First-principles data

## YMgB$_{4}$ (Pbam)
DFT-r2SCAN results
absorptive part of the interband relative permittivity at 3 eV: 8.5
absorptive part of the interband relative permittivity at 5 eV: 8.4

## TaVRuGa (F$\bar{4}$3m)
DFT-r2SCAN results
absorptive part of the interband relative permittivity at 3 eV: 26
absorptive part of the interband relative permittivity at 5 eV: 13